{"compound": "K3Y3SnS8 (potassium yttrium tin sulfide)", "space_group": "R-3m, #166", "method": "r2SCAN+rVV10", "mean Bader charge (K) [e]": 0.82, "mean Bader charge (Y) [e]": 2.04, "mean Bader charge (Sn) [e]": 1.69, "mean Bader charge (S) [e]": -1.28}
{"compound": "Nb5B2S2", "space_group": "Cmce", "method": "r²SCAN", "permittivity at 633 nm (ε1)": 2.8, "permittivity at 633 nm (ε2)": 20}
{"compound": "Li5Hg3 intermetallic", "space_group": "Cmmm, #65", "method": "r²SCAN", "width of hyperbolic range [eV]": 0.00, "mean interband ε2 from 800 to 2500 nm": 41}
{"compound": "Na2PdAuIn4 intermetallic", "space_group": "Amm2, #38", "method": "r²SCAN", "volume [Å³ per atom]": 22.6}
{"compound": "Tl3Y2NpS6 (thallium yttrium neptunium sulfide)", "space_group": "C2/m, #12", "method": "r2SCAN+rVV10 shifted to the HSE06 gap", "computed onset above band gap [eV]": 0.09, "onset of direct absorption at 10 per μm [eV]": 2.58, "direct absorption at 589 nm [per μm]": 0.00, "efficiency of an ideal solar cell 0.5 μm thick by direct absorption [%]": 13.6}
{"compound": "Y2RhGa2", "space_group": "C2/m", "method": "r²SCAN", "states at the Fermi level per eV per atom of its element (Y 4d)": 0.53, "states at the Fermi level per eV per atom of its element (Rh 4d)": 0.29, "states at the Fermi level per eV per atom of its element (Ga 4s)": 0.019, "states at the Fermi level per eV per atom of its element (Ga 4p)": 0.38}
{"compound": "SrCm2O4", "space_group": "Cmcm, #63", "method": "r²SCAN", "mean Bader charge (Sr) [e]": 1.59, "mean Bader charge (Cm) [e]": 2.02, "mean Bader charge (O) [e]": -1.40}
{"compound": "Cu2MnTiS4 (copper manganese titanium sulfide)", "space_group": "I-42m, #121", "method": "HSE", "computed band gap [eV]": 1.93}
{"compound": "RaFe2OS2", "space_group": "Pmmn, #59", "method": "r²SCAN", "energy above hull [meV/atom]": 41, "cohesive energy [eV/atom]": 4.70, "density [g/cm³]": 5.38, "formation energy with spin-orbit coupling [eV/atom]": -1.440}
{"compound": "V4InSnC2", "space_group": "P-6m2", "method": "r²SCAN", "nearest neighbours (V–C) [Å]": 2.03, "nearest neighbours (V–Sn) [Å]": 2.85, "nearest neighbours (V–In) [Å]": 2.91}
{"compound": "AgIrAsO6", "space_group": "P-31c, #163", "method": "r²SCAN", "sizes of spin moments (with spin-orbit coupling, Ir) [μB]": 0.56}
{"compound": "qtz-C8H4F6N4Zn", "method": "r2SCAN+rVV10", "energy above hull [meV/atom]": 264, "cohesive energy [eV/atom]": 4.91, "density [g/cm³]": 2.11}
{"compound": "Li2PuSbSe4", "space_group": "P2/m, #10", "method": "HSE", "computed band gap [eV]": 1.33}
{"compound": "Sr2AgSn intermetallic", "space_group": "Fm-3m, #225", "method": "r²SCAN", "states at the Fermi level per eV per atom of its element (Sr 4d)": 0.50, "states at the Fermi level per eV per atom of its element (Ag 4d)": 0.047, "states at the Fermi level per eV per atom of its element (Sn 5s)": 0.015, "states at the Fermi level per eV per atom of its element (Sn 5p)": 1.04}
{"compound": "C12H6Br4", "space_group": "C2/c, #15", "method": "r2SCAN+rVV10", "distance to the next valence band [eV]": 0.00}
{"compound": "Tl4Sn5Sb8Se24", "space_group": "C2/m, #12", "method": "r2SCAN+rVV10", "states at the Fermi level per eV per atom of its element (Tl 6s)": 0.008, "states at the Fermi level per eV per atom of its element (Tl 6p)": 0.014, "states at the Fermi level per eV per atom of its element (Sn 5s)": 0.064, "states at the Fermi level per eV per atom of its element (Sn 5p)": 0.009, "states at the Fermi level per eV per atom of its element (Sb 5s)": 0.058, "states at the Fermi level per eV per atom of its element (Sb 5p)": 0.012}
{"compound": "ordered Hf0.5Ti0.5Si", "space_group": "Pmn2_1, #31", "method": "r²SCAN", "plasma frequency [eV]": 2.51, "rms Fermi velocity [×10⁵ m/s]": 4.16, "resistivity times mean free path [×10⁻¹⁶ Ω m²]": 33.4, "lowest plasma frequency [eV]": 2.49, "highest plasma frequency [eV]": 2.55, "resistivity times mean free path along best axis [×10⁻¹⁶ Ω m²]": 31.3}
{"compound": "BaAuZnSn2 intermetallic", "space_group": "I-4m2, #119", "method": "r²SCAN", "states at Fermi level with spin-orbit coupling [per eV per atom]": 0.34}
{"compound": "Cu2CoSn3S8 (copper cobalt tin sulfide)", "space_group": "R-3m, #166", "method": "r2SCAN + SOC", "magnetic anisotropy constant [MJ/m³]": 0.024, "magnetic anisotropy energy [meV per magnetic atom]": 0.040}
{"compound": "Ag2PdO2 (silver palladium oxide)", "space_group": "Immm, #71", "method": "r²SCAN", "bulk modulus [GPa]": 106}
{"compound": "Hf3Co2IrGa3 intermetallic", "space_group": "P-62m, #189", "method": "r²SCAN", "energy of formation [eV per atom]": -0.61}
{"compound": "CaCu2Zn5 intermetallic", "space_group": "Immm, #71", "method": "r²SCAN", "nearest neighbours (Cu–Zn) [Å]": 2.39, "nearest neighbours (Ca–Cu) [Å]": 3.03}
{"compound": "ZrRuPdIn intermetallic", "space_group": "F-43m, #216", "method": "r²SCAN", "mean Bader basin volume (Zr) [Å³]": 13.2, "mean Bader basin volume (Ru) [Å³]": 20.5, "mean Bader basin volume (Pd) [Å³]": 19.0, "mean Bader basin volume (In) [Å³]": 16.5}
{"compound": "YPd2In3 intermetallic", "space_group": "Immm, #71", "method": "r²SCAN", "unscreened plasma energy of free electrons [eV]": 4.44, "least unscreened plasma energy over polarisations [eV]": 3.45, "lowest plasmon [eV]": 12.22, "plasmonic quality −ε1/ε2 at 633 nm": 0.46, "sunlight absorbed by an opaque piece [%]": 36, "daylight through a 10 nm film [%]": 25}